{"compound": "intermetallic TaVPd2", "space_group": "P4mm", "method": "PET-OMat-S (machine-learned potential)", "energy relative to the composition-weighted average of TaPd and VPd in their P4/nmm forms [meV/atom]": 5.058}